DFT results

compound  case  theory  result
protonolysis reaction Ta(NH2)3Cl2(g) + NH3(g) → Ta(NH2)4Cl(g) + HCl(g)  -  ωB97X-D3(BJ)  Ta-Cl distance (reacting bond in the first reactant) 2.36 Å; Ta-Cl Mayer bond order (reacting bond in the first reactant) 1.00; Hirshfeld charge on the Ta in the first reactant 0.71 e; H-N distance (reacting bond in the second reactant) 1.01 Å; H-N Mayer bond order (reacting bond in the second reactant) 1.00
reactant complex (RC) for the ligand-exchange reaction TaHCl4 + AlH3 → TaH2Cl3 + AlH2Cl in the gas phase  singlet state  ωB97X-D3(BJ)  Ta-Cl distance (bond that the reaction breaks) 2.30 Å; Ta-Cl Mayer bond order (bond that the reaction breaks) 1.21; Al-H distance (bond that the reaction breaks) 1.72 Å; Al-H Mayer bond order (bond that the reaction breaks) 0.41; Ta-H distance (bond that the reaction forms) 1.90 Å; Ta-H Mayer bond order (bond that the reaction forms) 0.50